DFT results

| crystal | system | method | remark | XPS chemical shift of Co 2p3/2 from the substrate component [eV] | Co 2p3/2 initial-state shift vs. the substrate line [eV] | Co 2p3/2 final-state shift vs. the substrate line [eV] |
|---|---|---|---|---|---|---|
| bare Co(0001) slab | surface Co atom (bonded to H and 9 Co; level with the adsorbate-free surface's top heavy atom; one of 2 alike) beside the adsorbed product of the step B2H6 → H* + B2H5* (B2H6 dissociates at its B-H bond), θ = 1.19 nm⁻² | r2SCAN ΔSCF on r2SCAN+rVV10 geometries | its lab check passed, but had no case like this; the product may have lower forms; about the mean of a spin-split line | -0.04 | -0.07 | 0.03 |